DFT results

tetragonal (P42/nmc) phase of Hf0.5Zr0.5O2 with cation-site Al on 3.12% of cation sites and anion-site F on 1.56% of anion sites, σ = 0, single SQS configuration, Zr16Hf15AlO63F
functional: GGA-PBEsol
remark: not checked against measurements
shortest lattice parameter of the pseudocubic cell: 5.053 angstrom
middle pseudocubic lattice parameter: 5.054 angstrom
longest pseudocubic lattice constant: 5.175 angstrom

clean Cu(111) vs. amorphous SiO2 with 4.1 OH/nm², initial uptake of pentakis(dimethylamido)tantalum after the inhibitor bis(dimethylamino)dimethylsilane (100 Pa; a layer with a one-molecule gap in each cell wherever it stays), 10 Pa precursor partial pressure
functional: transition-state theory on rev-vdW-DF2//r²SCAN+rVV10 (no better than guessing on published processes)
remark: this method missed its lab check on sticking probabilities; first steps on ideal surfaces, not a film's selectivity; one patch of a glass that a learned potential made; the slab has a lower form; this approach missed its lab check on selectivity; uptake on Cu(111) may be too high; uptake on SiO2 may be too high
base-10 logarithm of the uptake rate on Cu(111) relative to SiO2 at 150 °C: 2.0
base-10 logarithm of the uptake rate on Cu(111) relative to SiO2 at 250 °C: 1.6